Computed values

hexagonal ZrO [#189], ε_biax = +1.5% in the (0001) plane / LDA (VWN) / calculated electronic band gap: 0.00 eV
AuRhSe₂ [#194], shear strain of +6.75% between the [0001] and [112̄0] directions / mBEEF / calculated electronic band gap: 0.56 eV